Simulation summary

According to r2SCAN, Si substituting for N in KNCO [R3m] (1 in 16) (remark: doubtful: it includes the strain energy of another functional's geometry) has a substitutional energy of 4.39 eV.
According to SCAN+rVV10, a neutral Mn-on-Ir antisite in Mn2IrAl [F-43m] (32-atom cell, from the pure elements) (remark: doubtful: it includes the strain energy of another functional's geometry) has a defect formation energy of 2.25 eV.
At the r2SCAN level, a Bi_{Ca} center (site 3 of 3) in rhombohedral Ca3Gd4O9 [R3, rhombohedral] (substituted fraction x = 1/6) (remark: doubtful: it includes the strain energy of another functional's geometry) shows a substitutional energy of 5.13 eV.
At the HSE06 level, a neutral Nb vacancy in NbWO4 [I41md] (36-atom cell, from the pure elements) (remark: doubtful: it includes the strain energy of another functional's geometry) shows a defect formation energy of 3.61 eV.